Simulation summary

formula & symmetry & case & method & length of the most stretched In–P bond at 0% mean linear strain [Å] & length of the most stretched In–P bond at 0.8% mean linear strain [Å] & length of the most stretched In–P bond at 2% mean linear strain [Å] & length of the most stretched In–P bond at 4% mean linear strain [Å] & length of the most stretched In–P bond at 6% mean linear strain [Å] & length of the most stretched In–P bond at 8% mean linear strain [Å] \\
\hline
InP & F-43m & in hydrostatic tension & DFT-r2SCAN & 2.558 & 2.578 & 2.609 & 2.660 & 2.711 & 2.762 \\